compound & symmetry & theory & one-third of the trace of the high-frequency dielectric tensor & static refractive index n(0) averaged over directions & optical birefringence (extraordinary minus ordinary) \\
\hline
Cs$_2$BaCl$_2$Br$_2$ & #139 & LDA & 2.590 & 1.609 & 0.041 \\